First-principles data

Q: What does RPBE//r²SCAN+rVV10 give for the etch step (*F)3(*O)2(*OH)HfF → the surface without it + HfF4(g) (HfF4 leaving; once the site has reacted with 4 HF) on bare monoclinic HfO2(001) (1.06 nm² cell) (remark: not checked against measurements; it's only for a move to another site; the saddle may be that of another motion; the surface is metastable, as it has a lower form)?
A: The energy barrier is 0.36 eV and the backward barrier from the adsorbed product state is 0.57 eV.

Q: What does r²SCAN+rVV10 give for Si(100)-(2×1), with one H on each dimer atom, after adsorbing 5.1 HF per nm² (1.18 nm² cell) (remark: a rebuilt layer, which a real surface needn't reach)?
A: The average Bader charge, before surface modification, on surface Si atoms that receive 1 added H is 0.45 e and the mean net atomic charge (Bader) after modification, surface Si with 1 added H neighbors is 1.29 e.

Q: What does rev-vdW-DF2 give for SiH$_2$I$_2$ adsorbed on the CO-precovered Si-terminated Mo$_3$Si(110) surface (3.0 CO/nm²) (supercell area of 1.35 nm²) (remark: it may split as it lands)?
A: The minimum bond length from adsorbed-species silicon to surface molybdenum is 2.58 angstrom, the shortest adsorbate-surface Si-Si bond length is 2.70 angstrom, the minimum bond length from adsorbed-species hydrogen to surface molybdenum is 1.83 angstrom, the adsorbate I–Si bond length is 2.53 angstrom and the adsorbate Si–H bond length is 1.69 angstrom.

Q: What does RPBE//r²SCAN+rVV10 give for the etch step CF4(g) → CF3 (on 1 Rh) + F (on 3 Rh) (CF4 breaking its C-F bond) on bare Rh(111) surface (0.99 nm² supercell) (remark: not checked against measurements; its electronic state is in doubt; r2SCAN+rVV10's magnetism here may be an artefact)?
A: The ΔE‡ relative to the adsorbed state is 2.09 eV, the transition state energy with respect to the separated reactants is 2.30 eV, the E$_a$,rev is 1.72 eV and the maximum energy climb along the reaction path, from any state to a later one is 2.30 eV.

Q: What does DD-r²SCAN + one-dimensional multiphonon theory with HSE06 coupling give for a Mg vacancy defect in rocksalt MgO (μ$_{tot}$(q = +1) = 3 μB, μ$_{tot}$(q = 0) = 2 μB) (remark: the carrier changes its orbital on the way; from an extrapolated curve; such values missed their lab check badly, and real capture can be far faster)?
A: The σ$_p$(T = 300 K) for direct multiphonon capture of a hole at a defect of charge 0 is 3.6e-15 cm².

Q: What does r²SCAN+rVV10//rev-vdW-DF2 give for the reaction Ni(cyclo[C(CHCH3)CHCHCHCH])* → Ni* + cyclo[C(CHCH3)CHCHCHCH]* on Ni/Si-terminated NiSi(010) (axes b < a < c) (remark: the same calculation in rev-vdW-DF2 missed its lab check; a bond is so stretched that an adsorbate may be little more than its pieces; the barrier may be far too high, as the path may not begin at the reactant's lowest pose; the path may not begin at the reactant's pose)?
A: The E$_a$ from the adsorbed reactant is 1.06 eV.

Q: What does r²SCAN+rVV10 give for a Mo-on-Ge substitution in ordered GeSe$_{0.25}$S$_{0.75}$ (space group #2) (ordered alloy, Wyckoff position 2i, coordinated by 3 S at an average distance of 2.44 Å)?
A: The closest molybdenum–sulfur distance, charge state -2 is 2.43 angstrom and the off-center displacement of Mo (charge state -2) is 0.86 angstrom.

Task: estimate the HSE06 result for the In-N pair (In$_\text{Sn}$–N$_\text{O}$) in cassiterite (SnO$_2$) (most favourable atomic arrangement for each defect charge) (remark: the supercell may bias an open shell's anisotropy; not checked against measurements).
Answer: shift of the defect formation energy on -1.5% hydrostatic volume change, q = +3, Fermi level pinned at the valence band maximum 210 meV, shift of the defect formation energy on +1.5% hydrostatic volume change, q = +3, Fermi level pinned at the valence band maximum -227 meV, formation energy at -2% (001) biaxial strain relative to the unstrained crystal, charge state +3, Fermi level at the valence band maximum 277 meV, formation energy at +2% (001) biaxial strain relative to the unstrained crystal, charge state +3, Fermi level at the valence band maximum -389 meV, E$_{form}$(ε = -1%) − E$_{form}$(ε = 0), uniaxial σ ∥ [100], q = +3, E$_F$ = E$_V$, lowest-energy orientation 1 meV and E$_{form}$(ε = +1%) − E$_{form}$(ε = 0), uniaxial σ ∥ [100], q = +3, E$_F$ = E$_V$, lowest-energy orientation -67 meV

Q: What does r²SCAN+rVV10//rev-vdW-DF2 give for the surface reaction HCHO_ads → HCO_ads + H_ads on Ir(111) with 7.8 × 10¹⁴ cm⁻² of preadsorbed CO (supercell area of 1.03 nm²) (remark: not checked against measurements; the layer rearranges into a higher form than its reference, and a lower one may exist)?
A: The energy of reaction with all species adsorbed separately is -0.66 eV.

Task: estimate the r²SCAN on PBEsol geometries result for randomly placed Re atoms on Al sites in Al (space group Fm-3m) (12.0 per 100 lattice sites).
Answer: electronic density of states at the Fermi energy, N(E$_F$) 0.38 states/(eV atom)

Q: What does PBEsol ΔSCF on r²SCAN+rVV10 geometries give for an N atom (bonded to 2 C and Si, and to In of the surface) of intact adsorbed SiMe2(NMe2)2 on bare InP(110) surface (at a coverage of 0.68/nm²) (remark: not checked against measurements)?
A: The N 1s CLS (ref.: N bonded to 2 C and 1 Si in BDMADMS gas) is 0.34 eV.

Task: estimate the HSE06 ΔSCF on r²SCAN geometries result for the Sc-Sc pair (Sc$_\text{Ti}$–Sc$_\text{Ti}$) in tetragonal TiSrO$_3$ (space group #140) (charge 0, atom: O with 2 Sc at 1.98 to 2.02 Å and 2 Sr at 2.47 to 2.56 Å, 2.0 Å from the defect) (remark: such values missed their lab check).
Answer: oxygen 1s core-electron binding energy minus its value at the same site in the defect-free lattice -0.51 eV and O 1s XPS chemical shift vs. the mean of all oxygen sites in the defect-free crystal -0.52 eV